First-principles data

Si-I, (Liᵢ + Au(Si)) complex, charge +1, spin 3/2, about C3v symmetry, nucleus: Si with 4 Si at 2.35 to 2.36 Å, 5.86 Å from the atom with the most spin, mean of 3 alike
functional: DFT-HSE06
remark: the ground state is unsure; the isotropic part lacks core polarization
eigenvalue of A(²⁹Si) closest to zero: -3.59 MHz
²⁹Si principal hyperfine coupling constant (intermediate in magnitude): -3.74 MHz
²⁹Si principal hyperfine coupling constant of largest magnitude: -9.18 MHz

4H-SiC (space group P63mc), Ta on Si's site, 4H polytype, charge 0, spin 1/2, on the quasi-cubic site of Si, about C1 symmetry, nucleus: Si with 4 C at 1.86 to 1.91 Å, 3.04 Å from the atom with the most spin
functional: DFT-HSE06
remark: not fully relaxed; the isotropic part lacks core polarization
eigenvalue of A(²⁹Si) closest to zero: -73.0 MHz
²⁹Si principal hyperfine coupling constant (intermediate in magnitude): -73.7 MHz
²⁹Si principal hyperfine coupling constant of largest magnitude: -79.0 MHz

α-quartz SiO₂, (Liᵢ + Ga(Si)) complex, charge +1, spin 1/2, about C1 symmetry, nucleus: Si with 4 O at 1.60 to 1.64 Å, 3.8 Å from the atom with the most spin
functional: DFT-HSE06
remark: HSE06, which gave the structure, may spread the hole too far; the isotropic part lacks core polarization
eigenvalue of A(²⁹Si) closest to zero: 2.92 MHz
²⁹Si principal hyperfine coupling constant (intermediate in magnitude): 4.18 MHz
²⁹Si principal hyperfine coupling constant of largest magnitude: 4.27 MHz

beta-Si₃N₄, Rh(Si) defect, charge -1, spin 1, about C1 symmetry, nucleus: Si with 4 N at 1.66 to 1.75 Å, 3.11 Å from the atom with the most spin
functional: DFT-HSE06
remark: the isotropic part lacks core polarization
eigenvalue of A(²⁹Si) closest to zero: -5.07 MHz
²⁹Si principal hyperfine coupling constant (intermediate in magnitude): -6.39 MHz
²⁹Si principal hyperfine coupling constant of largest magnitude: -7.30 MHz